Simulation summary

Q: What does r2SCAN+rVV10 give for substitutional Re on the Sn site in α-SnO [P4/nmm, no. 129] (remark: this charge state isn't settled)?
A: The Bader charge of the Re atom in charge state +1 is 1.49 e.

Task: estimate the r2SCAN result for substitutional Re on the Zr site in t-ZrO2.
Answer: Bader charge of the Re atom in charge state +3 3.14 e, Bader charge of the Re atom in charge state +2 2.86 e, Bader charge of the Re atom in charge state +1 2.57 e, Bader charge of the Re atom in charge state 0 2.21 e and Bader charge of the Re atom in charge state -1 1.78 e

Q: What does HSE06 give for rhenium atom replacing molybdenum in a free-standing 2H-MoS2 monolayer (remark: such sites, shapes and spins missed their lab check)?
A: The Bader partial charge on the Re atom, cell charge -1 is 1.00 e.

Q: What does r2SCAN give for substitutional Re on the Hf site in ferroelectric orthorhombic HfO2?
A: The Bader charge of the Re atom in charge state +3 is 3.07 e, the Bader charge of the Re atom in charge state +2 is 2.84 e, the Bader charge of the Re atom in charge state +1 is 2.58 e, the Bader charge of the Re atom in charge state 0 is 2.26 e, the Bader charge of the Re atom in charge state -1 is 1.84 e and the Bader charge of the Re atom in charge state -2 is 1.39 e.

Task: estimate the HSE06 result for Re on Zr's site in free-standing monolayer 1T-ZrS2 (remark: such sites, shapes and spins missed their lab check).
Answer: Bader partial charge on the Re atom, cell charge 0 1.41 e, N_↑ − N_↓ (q = -1) 2 μ_B, distance from Re to the nearest S atom, charge state q = -1 2.46 Å, Bader partial charge on the Re atom, cell charge -1 1.20 e, N_↑ − N_↓ (q = -2) 1 μ_B and distance from Re to the nearest S atom, charge state q = -2 2.41 Å

Task: estimate the r2SCAN result for substitutional Re on the Sc site in ordered Sc0.125Al0.875N [Cm, no. 8] (atomically ordered alloy) (remark: this charge state isn't settled).
Answer: Bader charge of the Re atom in charge state -1 0.88 e